Computed values

With DFT-r2SCAN, we obtain for rhombohedral InCuPd₂Sc₄ (R3̄m, no. 166) an optical dielectric constant (real part, 633 nm) of -0.78 and an imaginary relative permittivity (2nk) at 633 nm of 7.6.
Calculations on tetragonal AlZn₃Pd₄Sr₂ (P4̄m2, no. 115) with DFT-r2SCAN yield an optical dielectric constant (real part, 633 nm) of -12 and an imaginary relative permittivity (2nk) at 633 nm of 13.